We ran r²SCAN on Ta$_6$Co$_{16}$Si$_7$ G phase and found that its E$_{form}$ is -0.5 eV/atom.

When ScTe$_2$ (space group Pnma, #62) is calculated with r2SCAN+U+rVV10, the E$_{form}$ is -1.1 eV/atom.

We ran r2SCAN+rVV10 on KSnO2 (space group P21/c) and found that its E$_{form}$ is -1.7 eV/atom.

We ran r²SCAN on Zn$_3$BeO$_4$ (space group I$\bar{4}$2m, #121) and found that its E$_{form}$ is -1.9 eV/atom.